interfacial Si dangling bond (O₂Si back-bonds) at the Si(111)/SiO₂ interface, 1.4 Å into the amorphous SiO2 from interface 1, total charge 0, reaction: Si• + HCl → Si-Cl + H / HISS (remark: one path at one site in one model; the released atom ends up bonded, not free; an end point may not be fully relaxed; more than one step, with one saddle converged; not checked against measurements) / TS energy referenced to the separated reactants, neutral dangling bond and gas-phase HCl 0.88 eV
Ge dangling bond backed by two Si and one Ge near the interface of SiO₂ on relaxed Si₀.₅Ge₀.₅(001), 0.5 Å into the Si0.5Ge0.5 from interface 2, total charge 0, reaction: Ge• + HCl → Ge-Cl + H / HSE06 (remark: one path at one site in one model; a route with other bond changes is lower; the released atom ends up bonded, not free; not checked against measurements) / TS energy referenced to the separated reactants, neutral dangling bond and gas-phase HCl 1.44 eV